Simulation summary

r²SCAN+rVV10 run on fluorinated anatase TiO2(101), with 5.2 terminal F and 5.2 bridging F per nm², surface O atom (bonded to 3 Ti; 2.5 Å below the surface's top heavy atom; one of 6 alike) finished: distance from O to its nearest bonded Ti neighbour = 1.93 angstrom, max. O-Ti bond distance = 1.97 angstrom
r²SCAN+rVV10 run on (111) surface of TiN with a full oxygen overlayer where the next nitrogen layer would lie and hydrogen on every third oxygen atom, surface O atom (bonded to 3 Ti, and to In of the adsorbate; level with the adsorbate-free surface's top heavy atom) beside intact adsorbed InMe3, at a coverage of 1.08/nm² (remark: an idealized termination) finished: distance from O to its nearest bonded Ti neighbour = 2.02 angstrom, max. O-Ti bond distance = 2.03 angstrom, d(O–In_ads) = 2.34 angstrom